DFT results

[PET-OMAD-S+D3(BJ) (machine-learned potential)] MoSSe, isolated sheet, 2L, θ = 180°, Se atop S: bilayer E_bind per unit area = 0.604 J/m²
[MACE-MPA-0 (machine-learned potential)] BaSrCuO2Te (P4/mmm), 2 + 2 superlattice: Hill shear modulus = 32.46 GPa, isotropic Young's modulus in the Voigt–Reuss–Hill (VRH) scheme = 82.35 GPa, C11 = 121.0 GPa, C12 = 58.45 GPa, C13 = 28.35 GPa, C33 = 82.03 GPa
[PBEsol] CdHgSSe (R3m, rhombohedral) (remark: doubtful: it includes the strain energy of another functional's geometry): formation enthalpy = -0.4 eV atom⁻¹
[PET-OMat-S (machine-learned potential)] HfZnCd (Imma, orthorhombic), 1/1 SL: Hill shear modulus = 49.80 GPa, isotropic Young's modulus in the Voigt–Reuss–Hill (VRH) scheme = 128.0 GPa, maximum zone-centre phonon frequency ω_max of the modelled cell = 259.5 cm⁻¹
[PBE+D3(BJ)] MnBi2Te4, isolated sheet, 2L, parallel orientation, Te eclipsing Te: magnetic moment = 0.7 μB per atom
[r²SCAN] MoTe2, isolated sheet, bilayer, one layer rotated by 180°, Te at the hollow site: calculated bandgap energy = 1.2 eV
[PBEsol] Al3PSbAs (Pmm2, orthorhombic), 1/1 SL: V/N = 24 Å3/atom
[LDA] NiBr2, isolated sheet, parallel-stacked bilayer with Br directly above non-interfacial Br: ionization potential = 6.0 eV
[PBEsol] B2TaNbO8 (Pmma, orthorhombic), 2/2 SL: D_calc = 6.631 g/cm3, mean distance to the closest neighbouring atom = 1.565 Å, unit-cell edge length a = 6.222 Å, b lattice parameter = 6.222 Å, lattice constant c = 5.478 Å, average distance from Ta to its 8 nearest neighbors = 2.068 Å
[MACE-MPA-0 (machine-learned potential)] K2La2BiSb (Pmm2, orthorhombic), 2/2 SL: formation enthalpy = -0.5 eV atom⁻¹
[HSEsol] Al2SeS, isolated sheet, two monolayers in the same orientation, selenium above aluminum: calculated bandgap energy = 2.4 eV
[PBE+D3(BJ)] MoSeTe, isolated sheet (remark: doubtful): ionization potential = 4.7 eV